First-principles data

According to DFT (LDA), LiAgSr2As2 (space group P-4m2, tetragonal) has an E_mix (ref. LiSrAs and AgSrAs, both P4/nmm) of -16.38 meV atom⁻¹.